First-principles data

Formula	Symmetry	Functional	Formation energy [eV per atom]
CuPdAu7	P312	DFT (LDA)	-0.02
ordered Rb0.5K1.5S	P-4m2, No. 115	GAM	-0.90